{"compound": "ZnCd₃Se₄", "space_group": "Cm, monoclinic", "system": "(010) surface plane, 10.5 Å film", "method": "PBEsol+D3(BJ)", "EA [eV]": 4.08}